DFT results

reaction Ru(acac)2(CO)2* → Ru(CH3C(O)CHC(CH2)O)(acac)(CO)2* + H* on Ru(0001) precovered with 5.7 CO per nm², 1.59 nm² cell, acac: acetylacetonate | harmonic transition-state theory on optB88-vdW//rev-vdW-DF2 (remark: the same calculation in rev-vdW-DF2 missed its lab check on clean surfaces' barriers; any barrier to entering the layer is left out; may be too fast, as any rise to the separated fragments isn't counted) | base-10 logarithm of the reaction probability per incident gas molecule at 300 °C, if not blocked by the layer: 0.0
tetragonal GeO2, W_Ge center, charge +1, spin 1/2, about D2h symmetry, nucleus: O with 3 Ge at 1.87 to 1.91 Å, 4.42 Å from the atom with the most spin, mean of 8 alike | r²SCAN on HSE06 geometries | ¹⁷O CQ: 7.85 MHz | N↑ − N↓ in the atom's Voronoi cell: 0.002 electrons
transition state of the gas-phase protolysis Cu(P(CH3)3)Cp + HCOOH → Cu(P(CH3)3)(HCOO) + CpH, on the S = 0 spin surface | ωB97X-D3(BJ) | H···C separation in the nascent bond: 1.37 Å | Mayer bond index for the forming H-C bond: 0.48
a bilayer of H-MoSeTe (Te-Mo-Se from the bottom) on H-MoSeTe (Se-Mo-Te from the bottom) in AbA BcB stacking, sites lettered from the bottom, anions in capitals | HSE06 on r²SCAN+rVV10 geometries (remark: not checked against measurements) | vacuum-aligned VBM at K (upper-side vacuum): -5.909 eV | layer 1 character of the valence-band maximum (bottom layer = 1): 1 % | layer 2 character of the valence-band maximum (bottom layer = 1): 99 % | conduction band minimum at 0.58 of the way along Γ–K relative to the top vacuum level: -4.260 eV | wavefunction weight on layer 1 from the bottom at the conduction band edge Ec: 57 % | wavefunction weight on layer 2 from the bottom at the conduction band edge Ec: 43 %
low-density non-crystalline InGaZnO4 (mass density 5.24 g/cm³), O atom (bonded to 3 In and 1 Zn; 2.78 Å from the defect) at interstitial H (charge +1; as a hydroxyl; nearest metals Ga at 2.4 Å, Ga at 2.6 Å, In at 2.8 Å, In at 3.1 Å and Zn at 3.3 Å) | r²SCAN (remark: such values missed their lab check; a learned potential made the glass; includes a lasting rearrangement of the glass; the sign means little, as η is near 1) | ¹⁷O quadrupole coupling constant (C_Q): 2.92 MHz | asymmetry parameter of the nuclear quadrupole interaction: 0.92
bare AlN(10-10) surface, ordered monolayer of the thiol C11H24OS (R-SH → RS* + H*, R = 11-hydroxyundecyl, H* on a surface anion), coverage 3.24 molecules nm⁻², 1 per surface cell | rev-vdW-DF2 | gauche defect count of the molecular tails: 0 per cell | average number of molecule–surface bonds: 2 per molecule | mean S_ads–Al_surf bond length: 2.49 Å
third transition state in the aqueous cleavage of the Mo-O bond of MoO2(OH)-OMoO2OH (a cluster model of MoO3) by HO2⁻ (keeping its O-O bond), 3 further explicit waters, etchant at 1 mol/L, a path on which the metal first binds the new group; at this point: Mo-O breaks | ωB97M-V/SMD//B3LYP-D4 | Wiberg bond index (WBI) for the Mo-O bond to the departing group: 0.06
p(2×2) asymmetric-dimer reconstruction of clean Ge(100), Cl atom (bonded to B; one of 2 alike) of intact adsorbed BCl3, areal coverage of 0.78 per square nanometer | PBEsol ΔSCF on r²SCAN+rVV10 geometries (remark: its lab check passed, but had no case like this; partly dissociated, with a bond stretched by over 18%; at best metastable, as a reacted form is lower) | Cl 2p3/2 BE (vs. E_vac of the adsorbate-free surface, one-point calibration to experiment): 203.88 eV
amorphous In-Ga oxide (In:Ga = 1:5), O atom (neighbours Ga at 1.82 Å (which has 4 O), Ga at 1.92 Å (5 O), Ga at 2.02 Å (5 O)), defect-free, quenched sample 8 | HSE06 ΔSCF on r²SCAN geometries (remark: not checked against measurements; a learned potential made the glass) | EB(O 1s) − ⟨EB(O 1s, defect-free film)⟩: -0.41 eV
monoclinic ZrO2 (P21/c), Cl on O's site, charge 0, at a 3-fold site of O, C1 symmetry, atom: the defect's Cl, with 3 Zr and 9 O as neighbours | r²SCAN | highest single-atom vibrational wavenumber with all other atoms frozen: 433 1/cm | Einstein wavenumber along the intermediate principal axis (all other atoms fixed): 272 1/cm | Einstein wavenumber along the softest principal axis (all other atoms fixed): 190 1/cm
diffusion of the B interstitial or interstitialcy along the Σ5 (310)[001] symmetric tilt grain boundary in diamond-cubic Si, charge 0 | DD-PBE0 (remark: not checked against measurements; a filled level lies in the conduction band, so the defect's own charge may not be the cell's; its electronic state is unsure) | excess migration barrier over bulk for the easiest direction: 0.41 eV | migration barrier in the easiest direction minus the bulk's, plus the segregation energy: -0.55 eV
monoclinic Ga2O3, Re_Ga center, Ga site in a shell of 6 O, mean radius 2.00 Å, charge states +4 and +3 with net moments of 0 μB and 1 μB respectively, the +4 state being metastable | DD-r²SCAN (remark: such values missed their lab check) | vertical luminescence energy for conduction-band electron capture, initial defect charge +4: 3.39 eV
pristine Co(0001), surface Co atom (bonded to H and 9 Co, and to N of the adsorbate; 0.2 Å above the adsorbate-free surface's top heavy atom) beside the adsorbed product of the step NMe2* → MeN=CH2* + H* (earlier: NMe2 is adsorbed alone), areal coverage of 1.19 per square nanometer | RPBE ΔSCF on r²SCAN+rVV10 geometries (remark: its lab check passed, but had no case like this; its calibration, in a metal, may not carry over; the product may have lower forms; about the mean of a spin-split line) | EB(Co 2p3/2) (EF = 0, calibrated to one experimental line): 778.23 eV
monoclinic HfO2 (P21/c), Al_Hf-W_Hf complex, charge -1, spin 1, about C1 symmetry, nucleus: W with 7 O at 2.04 to 2.20 Å, part of the defect and with the most spin | DD-PBE0 on HSE06 geometries (remark: transition-metal guests' couplings missed their lab check; much of the isotropic part may be the PAW potential's error; the PAW potential made test molecules' isotropic parts too large; the orbital term is left out, and may be large; the isotropic part lacks core polarization) | A_iso(¹⁸³W): -199 MHz
Al(CH3CH)(C2H5)2 + HF abstraction channel of the gas-phase F + Al(C2H5)3 reaction | transition-state theory with Eckart tunneling on ωB97M-V//ωB97X-D3(BJ) (remark: in ωB97M-V at 300 °C it's limited by collisions, so only an upper bound; overstated, as the saddle lies below the reactants; the pair may be trapped as a complex) | base-10 logarithm of the limiting high-pressure rate constant k∞ in cm³ molecule⁻¹ s⁻¹ at 100 °C: -9.3 | base-10 logarithm of the limiting high-pressure rate constant k∞ in cm³ molecule⁻¹ s⁻¹ at 200 °C: -9.2 | base-10 logarithm of the limiting high-pressure rate constant k∞ in cm³ molecule⁻¹ s⁻¹ at 300 °C: -9.2 | base-10 logarithm of the limiting high-pressure rate constant k∞ in cm³ molecule⁻¹ s⁻¹ at 400 °C: -9.1
atomic Si adsorbed on Al/Cu-terminated θ-CuAl2(101) | r²SCAN+rVV10//rev-vdW-DF2 (remark: the same calculation in rev-vdW-DF2 missed its lab check) | E_form using SiH4 gas and H2 gas as references: -0.05 eV
fluorinated m-ZrO2(-111) with 18.0 F/nm², reaction ZrI3* + F* → Zr vacancy + ZrFI3(g) at a top Zr atom (originally bonded to 6 F; already out on the surface, 6.4 Å from its lattice site), reconstructed surface, 1.33 nm² cell | r²SCAN+rVV10 (remark: not checked against measurements; the surface has many rebuilt forms, and lower ones may exist; the surface is metastable, as it has a lower form) | energy required for desorption of the etch product: 2.37 eV
In-doped rocksalt Zn0.67Mg0.33O with In on 8.33% of cation sites and charge-compensating cation vacancies on 4.17%, unstressed, disorder represented by a single Zn26Mg16In4O48 quasirandom cell | GGA-PBEsol (remark: not checked against measurements) | lattice parameter a: 4.282 Å
hydroxylated anatase TiO2(001), with 4.7 terminal OH per nm², C atom (bonded to 2 H, N and C) of intact adsorbed BuNH2, coverage 0.78 per nm² | r²SCAN+rVV10 (remark: the real surface's full reconstruction is left out; at best metastable, as a reacted form is lower) | shortest C–H bond length: 1.09 Å | largest bond length d(C–H): 1.10 Å | bond length d(C-N): 1.48 Å | d(C–C): 1.52 Å | vertical distance above the highest heavy atom of the adsorbate-free surface: 1.6 Å
a 4-layer stack of GaS in AbbA BccB CaaC BccB stacking, sites lettered from the bottom, anions in capitals | rev-vdW-DF2 (remark: not checked against measurements) | lattice constant a (taken from the isolated layer and kept fixed): 3.600 Å | electrostatic potential difference (vacuum above minus vacuum below): -17.0 mV | out-of-plane 2D polarization (positive upward): -0.151 pC/m
O2 on hydroxylated SrO-terminated tetragonal SrTiO3(001) with 3.3 μ2-OH (Sr–OH–Sr) and 3.3 lattice OH per nm², adsorbed as the whole molecule, 0.83 per square nanometre | r²SCAN+rVV10 (remark: not checked against measurements; the real surface's reconstruction is left out; the surface is metastable, as it has a lower form) | Ead (negative values indicate attraction to the surface): -0.21 eV
IrSi (Pnma), vacancy-mediated Hf diffusion, replacing iridium, paired with an iridium vacancy, b the shortest and c the longest axis | r²SCAN (remark: not checked against measurements; activation energies built on it missed their lab check) | Em along [010]: 2.81 eV | upper bound on the migration barrier for three-dimensional diffusion: 3.53 eV | energy of the highest solute–vacancy exchange transition state above the lowest-energy solute–vacancy pair: 2.81 eV
zero-bias junction of w-Al0.67Sc0.33N(0001) with Ti-terminated TiN(111) on both sides, 8 cation planes thick, ordered alloy with zigzag chains of the rarer cation, rock-salt TiN strained to fit the film, abrupt single-domain model, polarized from bottom to top, with one N vacancy in the layer of cation plane 6 from the bottom, one per 55 Å², neutral cell, planes counted from the interface that the polarization points away from | r²SCAN+rVV10 (remark: not checked against measurements; the electrode is strained by up to 5.6%) | polar cation–anion offset (out of plane, cation plane no. 7): 0.59 Å | polar cation–anion offset (out of plane, cation plane no. 8): 0.63 Å
AlAs(110), otherwise clean, reaction SiH3* → SiH2* + H* (decomposition of an adsorbed fragment; the group's H moves to a surface Al atom that is two bonds from its site, and its Si atom bonds to a surface As atom that is three or more bonds from its site) at two bonded surface atoms (Al-SiH3 and As-H), in-plane supercell area of 1.36 nm² | rev-vdW-DF2//r²SCAN+rVV10 (remark: not checked against measurements) | ΔE: 0.02 eV | reaction energy (to the product, at the best site found): -0.14 eV